First-principles data

According to r2SCAN meta-GGA, WBeN$_{2}$ (P6$_{3}$mc) has a modulus of rigidity (G) of 195 GPa and an E of 483 GPa.

At the r2SCAN meta-GGA level, WZrGe$_{4}$ (P6$_{4}$22) shows a modulus of rigidity (G) of 103 GPa and an E of 252 GPa.